First-principles data

α-cristobalite SiO2(101) surface with 4.9 single silanol groups per nm², O atom (in C6H15O6Si; bonded to 2 O) of the adsorbed product of the step O-Si(OEt)3* + O3 → O-Si(OEt)2(OCHMe-OOOH)* (earlier: Si(OEt)4 binds at O-H and loses OEt as EtOH), adsorbate coverage of 0.61 per nm² / r2SCAN ΔSCF on r2SCAN+rVV10 geometries (remark: not checked against measurements; the product may have lower forms) / initial-state part of the O 1s shift (relative to O bonded to 2 O in gaseous O3): -4.24 eV
amorphous In-Ga oxide (In:Ga = 1:2), Ga atom (with a share of the trapped electrons; neighbours O at 1.87, 1.99 and 2.07 Å; nearest metal In at 2.62 Å; 1.78 Å from the defect) at an O vacancy holding one H (charge -1; as H on metal; the missing O was bonded to 2 In and 1 Ga; nearest metals In at 1.6 Å, Ga at 1.8 Å, In at 2.5 Å, Ga at 3.1 Å and Ga at 3.3 Å) / DFT-r2SCAN (remark: not checked against measurements; a learned potential made the glass; metals trap two of the electrons, and in HSE06 such forms are almost never as stable as charge +1; without the cell's charged background, about 0.2 eV higher per unit of positive charge; with the core hole its sign may differ) / initial-state Ga 1s binding-energy shift (relative to its element's mean in the defect-free film): 0.22 eV / initial-state Ga 1s binding-energy shift (relative to the same atom without the defect): -0.10 eV
an O vacancy near the interface of amorphous ZrO2 on amorphous Al2O3, 3.2 Å into the amorphous ZrO2 from interface 1, at a site bonded to 3 Zr / DFT-HSE06 (remark: one site in one model; a lower structure may be missing; this method missed its lab check) / effective correlation energy U (charge +1): -0.11 eV
fluorinated monoclinic HfO2(001) surface with 7.6 bridging F atoms per nm², F atom (bonded to Hf of the surface) of reacted ClF3 (split into ClF2 (on O) and F (on Hf)), adsorbate coverage of 0.95 per nm² / HSE06 ΔSCF on r2SCAN+rVV10 geometries (remark: not checked against measurements; one of several forms of this termination; the surface is metastable, as it has a lower form; other products may be lower) / core-level F 1s binding-energy shift (relative to F bonded to Cl in gaseous ClF3, a mean over 3 such atoms): -3.28 eV
TiO2 (anatase, 16 f.u.) with Bi on 1 of the Ti sites and 1 H in interstitial positions, stress-free Pm cell, most stable ordering found, in the frame of the ideal anatase cell with a ≤ b / DFT-PBEsol (remark: not checked against measurements) / lattice constant a: 3.772 Å / lattice constant b: 3.798 Å / lattice constant c: 9.914 Å / volume per formula unit: 35.51 Å³ / largest deviation of a cell angle from 90°: 0.4 degrees
the reaction BH3* + Cl* → BH2* + HCl* on W(110) / rev-vdW-DF2 (remark: not checked against measurements) / reaction energy (each species adsorbed separately): 2.15 eV
Zn2SnO4 (P4122) with Ta replacing 12.5% of the Zn atoms, i.e. 3.1×10²¹ Ta atoms per cm³, neutral dopant in a periodic supercell, site coordinated by 6 O, undoped r2SCAN lattice parameters, site symmetry 1, without SOC / LAK on r2SCAN geometries (remark: not checked against measurements; its carriers are neither clearly free nor bound) / computed mean energy of the second-lowest majority-spin impurity band in the gap (above the valence band edge): 1.97 eV / computed bottom of the second-lowest majority-spin impurity band in the gap (above the valence band edge): 1.23 eV / computed top of the second-lowest majority-spin impurity band in the gap (above the valence band edge): 2.32 eV / filling of the second-lowest majority-spin impurity band in the gap: 100 % / share on Ta of the second-lowest majority-spin impurity band in the gap: 9 % / share on Ta's neighbors of the second-lowest majority-spin impurity band in the gap: 41 %
ZnSe:I (F-43m, [I] = 1.4×10²¹ cm⁻³, 6.25% of the Se sublattice), neutral dopants arranged periodically, fixed undoped r2SCAN cell, without spin-orbit interaction / DFT-r2SCAN (remark: the same calculation in HSE06 missed its lab check) / computed change in the band gap (undoped host with as many electrons in jellium): -0.029 eV
alpha-Al2O3 [R-3c], magnesium-on-aluminum substitution neighboring the copper interstitial (Mg(Al)–Cu(i)), charge -1, spin 1/2, about C3 symmetry, nucleus: O with 4 Al at 1.92 to 2.05 Å and 1 Cu at 2.18 Å, 3.9 Å from the atom with the most spin, mean of 3 alike / DFT-HSE06 (remark: this charge is never the stable one) / principal ¹⁷O hyperfine value (smallest in size): -5.80 MHz / principal ¹⁷O hyperfine value (middle in size): -6.15 MHz / principal ¹⁷O hyperfine value (largest in size): -8.42 MHz / core-polarization part of the isotropic ¹⁷O hyperfine coupling: 0.03 MHz
cubic Y2O3 [Ia-3], aluminum-on-yttrium substitution neighboring a hafnium-on-yttrium substitution (AlY–HfY), charge 0, spin 1/2, on the Y site with 6 O at a mean 2.28 Å and the Y site with 6 O at a mean 2.28 Å, about C1 symmetry, nucleus: Y with 6 O at 2.30 to 2.36 Å, 3.77 Å from the atom with the most spin / r2SCAN on HSE06 geometries (remark: hardly checked against measurements for such a metal; the orbital term is left out, and may be large; the isotropic part lacks core polarization) / isotropic ⁸⁹Y hyperfine coupling a: -31.9 MHz / axial ⁸⁹Y hyperfine coupling b (A∥ = a + 2b): -3.61 MHz
hexagonal NbB2 (niobium boride) [P6/mmm], migration of the tungsten interstitial / optB86b-vdW on r2SCAN geometries (remark: not checked against measurements; a lower path may be missing) / migration barrier (within the (001) plane): 2.11 eV / migration barrier (in all three dimensions): 2.66 eV / solution energy at the highest saddle (against bulk W): 12.33 eV / migration barrier as a true interstitial, never resting on a host atom's site: 1.29 eV
bare (0001) face of beta-Si3N4, Si atom (bonded to H and 3 Cl, and to N of the surface) of intact adsorbed SiHCl3, adsorbate coverage of 0.67 per nm² / r2SCAN ΔSCF on r2SCAN+rVV10 geometries (remark: its lab check passed, but had no case like this; the surface is metastable, as it has a lower form; at best metastable, as a reacted form is lower; less sure, as electrons probably drifted into a level that the hole pulls down) / core-level Si 2p3/2 binding energy (from the vacuum level of the adsorbate-free surface, calibrated to one measured line): 109.40 eV / core-level Si 2p3/2 binding-energy shift (relative to the substrate's own line): 2.59 eV / final-state (screening) part of the Si 2p3/2 shift (relative to the substrate's own line): -0.18 eV
regular Ge-Ge bond with an additional F atom near the interface of GeO2 on Ge(001) after nitridation of the GeO2, 1.1 Å deep in Ge, measured from interface 2 / DFT-HSE06 (remark: one site in one model; the passivant doesn't stay bonded at the defect; this method missed its lab check) / transition level above valence band of Ge (+1/-1): 0.37 eV
amorphous gallium-zinc oxide (5:1 Ga:Zn), O atom (neighbours Ga at 1.85 Å (which has 4 O), Ga at 1.87 Å (4 O), Zn at 2.00 Å (4 O)), defect-free, melt-quenched sample 7, broadened by 1 eV, energy scale aligned to the experimental peak of ZnO / r2SCAN with a full core hole (remark: such values missed their lab check; a learned potential made the glass) / onset of the O K-edge absorption (where the cross-section reaches 0.25 Mb): 532.83 eV / centroid of the O K-edge absorption (over 528 to 548 eV): 538.46 eV / peak energy of the O K-edge absorption (1st of 2 peaks): 535.8 eV / peak energy of the O K-edge absorption (2nd of 2 peaks): 539.1 eV
gaseous GeF3Cl, name: chlorotrifluorogermane / binary-encounter-Bethe (BEB) theory on G0W0 levels//ωB97X-D3(BJ) (remark: not checked against measurements) / electron-impact ionization rate coefficient (Maxwellian electrons, kT = 2 eV): 3.6e-17 m³/s / electron-impact ionization rate coefficient (Maxwellian electrons, kT = 3 eV): 5.5e-16 m³/s / electron-impact ionization rate coefficient (Maxwellian electrons, kT = 5 eV): 5.7e-15 m³/s / electron-impact ionization rate coefficient (Maxwellian electrons, kT = 10 eV): 4.2e-14 m³/s
hexagonal Ru [P63/mmc], decohesion at a (0001) layer of aluminum atoms substituting for ruthenium, aluminum sheet concentration 5.26/nm², equivalent to 1 in every 3 primitive planar cells, neutral supercell, split at an interlayer distance of 2.13 Å and then relaxed, Al on the exposed face / DFT-r2SCAN / work function (of the face with Al): 4.9 eV
Cu(111) (clean surface), C atom (bonded to H, 2 C and La; one of 15 alike) of intact adsorbed LaCp3, adsorbate coverage of 1.14 per nm² / r2SCAN+rVV10 (remark: at best metastable, as a reacted form is lower) / bond length C-H: 1.08 Å / shortest bond length C-C: 1.40 Å / longest bond length C-C: 1.42 Å / bond length C-La: 2.94 Å / height above the adsorbate-free surface's top heavy atom: 3.3 Å
interstitial H near the interface of SiO2 on Si0.5Ge0.5(001) strained to Si, 1.1 Å into the amorphous SiO2 from interface 2, bonded to 2 Si at charge +1, bonded to 1 Si at charge -1 / DFT-r2SCAN (remark: one site in one model; shallow levels aren't counted; its rebonding leaves an atom further out short of a bond; its depth differs with its charge) / stable charge with the Fermi level at the VBM of Si0.5Ge0.5: 0.00 e / stable charge with the Fermi level at the CBM of Si0.5Ge0.5: -1 e
amorphous In-Ga-Zn oxide (In:Ga:Zn = 1:3:6), Zn atom (bonded to 4 O; to 3 O without the defect; 3.88 Å from the defect) at an O vacancy with one H 2.9 Å away (charge -1; as H on metal; the missing O was bonded to 1 Ga and 2 Zn; the metals nearest to the vacant site are Ga at 1.5 Å, Zn at 1.7 Å, Zn at 1.8 Å, Zn at 2.7 Å and Ga at 3.3 Å) / HSE06 on r2SCAN geometries (remark: such values missed their lab check; a learned potential made the glass; metals trap two of the electrons, and in HSE06 such forms are almost never as stable as charge +1) / quadrupole coupling C_Q of ⁶⁷Zn: 27.9 MHz
amorphous Al2O3 MIM capacitor with Mo(110) electrodes, Al atom (bonded to 3 O at 1.79 to 1.91 Å and 2 Mo at 2.66 to 2.97 Å; 2.3 Å into the amorphous Al2O3 from the electrode's outer plane) in a stack / PBEsol ΔSCF on r2SCAN geometries (remark: atoms' shifts narrowly missed their lab check; one small model of the interface; the stack has a lower, rebuilt form; the oxide's binding energies are probably too high) / core-level Al 2p binding energy (from the Fermi level, calibrated to one measured line): 73.73 eV
TiSi2 [Cmcm], interstitial P, most stable site, P taken from P2 gas / RPBE on rescaled r2SCAN geometries (remark: not checked against measurements; the lowest interstitial has a host atom off its site, which may take a high barrier to reach; in the undisturbed crystal it would dissolve less, bind to vacancies more strongly and perhaps move faster) / solution energy (without zero-point energy): 3.55 eV / solution energy (with zero-point energy from r2SCAN): 3.58 eV
amorphous indium-zinc oxide (1:2 In:Zn), 11 O atoms (those within 4 Å of the defect) at an O vacancy (charge +2; the missing O was bonded to 2 In and 2 Zn; nearest metals Zn at 1.9 Å, In at 1.9 Å, Zn at 2.0 Å, In at 2.5 Å and Zn at 3.0 Å) / DFT-r2SCAN (remark: not checked against measurements; a learned potential made the glass; without the cell's charged background, about 0.2 eV higher per unit of positive charge) / mean initial-state O 1s binding-energy shift (relative to the same atoms without the defect): 0.21 eV
an isolated pair of neutral Lu and Hg atoms, lowest electronic state found, relative to the separate atoms / scalar-relativistic r2SCAN (remark: not checked against measurements) / interaction energy (1.6 Å apart): 24.32 eV / interaction energy (1.8 Å apart): 11.27 eV / interaction energy (2 Å apart): 5.038 eV / interaction energy (2.2 Å apart): 2.035 eV / interaction energy (2.4 Å apart): 0.595 eV / interaction energy (2.6 Å apart): -0.061 eV
O vacancy near the SiO2/polar-GaN interfaces, 5.5 Å into the amorphous SiO2 from interface 2, the N face, (000-1), of GaN against SiO2, total charge 0, reaction: Si-Si + H2 → Si-H + H-Si / DFT-HSE06 (remark: one path at one site in one model; may include a change elsewhere in the stack; not checked against measurements) / energy of the initial state relative to the neutral site alone and H2 in the gas: 0.00 eV / energy of the transition state relative to the neutral site alone and H2 in the gas: 1.92 eV / energy of the final state relative to the neutral site alone and H2 in the gas: -1.37 eV
Co_6/RuAl(110) (clean surface), lowest-energy structure found, unreacted with the surface / r2SCAN+rVV10 (remark: this method missed its lab check; a larger cell may hold a lower, longer shape; the program warned about an electronic state; the slab's magnetism may be an artefact; a cluster changed between flat and heaped in this method) / energy to split into adsorbed clusters of 4 and 2 atoms: 1.22 eV
tetragonal Pt2Si (platinum silicide) [I4/mmm], isolated [001] wire in vacuum, 0.45 nm in diameter,, 6-atom Pt4Si2 repeat unit / DFT-r2SCAN / share of the bulk's bonds lost in the ideal cut (bonds of up to 2.97 Å): 58 % / share of undercoordinated atoms in the ideal cut: 100 %
bare Nb(110), reaction CoCp(CO)2 → Co(C5H5)(CO)* + CO* (dissociative adsorption), 1.23 nm² cell / r2SCAN+rVV10 (remark: not checked against measurements) / adsorption energy before reaction (negative if bound): -5.99 eV / reaction energy (from the separated reactants to the product): -5.77 eV / reaction energy (from the separated reactants to the product, at the best site found): -6.15 eV
orthorhombic Ru2Si (ruthenium silicide) [Pnma], isolated [010] wire in vacuum, 0.93 nm in diameter,, 21 atoms per unit cell, composition Ru14Si7, T = 300 K, transport along the wire axis / PBEsol on rescaled r2SCAN geometries (remark: not checked against measurements; functionals differ widely on its moments) / ballistic conductance: 3.46 G₀ / ballistic conductance per cross-sectional area: 0.396 ×10¹⁵ S/m² / ratio to the bulk's ballistic conductance per area: 0.528 / ratio to the bulk's conductivity (at the same constant relaxation time): 0.309 / share of the ballistic conductance in the majority spin channel: 59 %
a-InGaZnO4 model prepared by cooling at 3 K/ps, Zn atom (bonded to 4 O; to 5 O without the defect; 2.37 Å from the defect) at an O vacancy holding one H (charge -1; as H on metal; the missing O was bonded to 2 In and 2 Zn; nearest metals In at 1.7 Å, Zn at 1.9 Å, In at 2.1 Å, Zn at 2.4 Å and Ga at 3.4 Å) / LAK on r2SCAN geometries (remark: such values missed their lab check; a learned potential made the glass; it may ionize in a larger cell; metals trap two of the electrons, and in HSE06 such forms are almost never as stable as charge +1) / quadrupole coupling C_Q of ⁶⁷Zn: 24.6 MHz
the reaction SiClF3* → SiClF2* + F* on Si/Ti-terminated Ti5Si3(0001) / r2SCAN+rVV10//rev-vdW-DF2 (remark: not checked against measurements; run without spin, with rev-vdW-DF2's change with spin added; the program warned about an electronic state) / reaction energy (each species adsorbed separately): -1.42 eV
orthorhombic TiSi (titanium silicide) [Pnma], palladium interstitial (Pd(i)) / DFT-r2SCAN / Bader charge of Pd: -1.35 e / magnetic moment of Pd: 0 μB / relaxation volume: 23.4 Å³ / shortest Pd-Si distance: 2.35 Å / shortest Pd-Ti distance: 2.36 Å
gaseous Ir(acac)3, name: tris(acetylacetonato)iridium / binary-encounter-Bethe (BEB) theory on G0W0 levels//ωB97X-D3(BJ) (remark: not checked against measurements) / total electron-impact ionization cross section at 8 eV: 0.340 Å² / total electron-impact ionization cross section at 10 eV: 2.04 Å² / total electron-impact ionization cross section at 12 eV: 4.54 Å² / total electron-impact ionization cross section at 15 eV: 9.89 Å² / total electron-impact ionization cross section at 20 eV: 21.9 Å² / total electron-impact ionization cross section at 30 eV: 39.3 Å²